Computed values

Calculations on S on O's site in monoclinic ZrO2 in P21/c (charge -1, spin 1/2, on the O site with 3 Zr at a mean 2.09 Å, about C1 symmetry, nucleus: Zr with 6 O at 2.15 to 2.29 Å and 1 S at 2.42 Å, with the most spin) with HSE06 (remark: hardly checked against measurements for such a metal; much of the isotropic part may be the PAW potential's error; the isotropic part is numerically unsure by about 3 MHz; the orbital term is left out, and may be large; the isotropic part lacks core polarization) yield a ⁹¹Zr Fermi contact term A_iso of 58.0 MHz.